Computed values

crystal, space group, theory, E_f [eV/atom]
LiSnBr3, R3c, DFT (r2SCAN), -1.18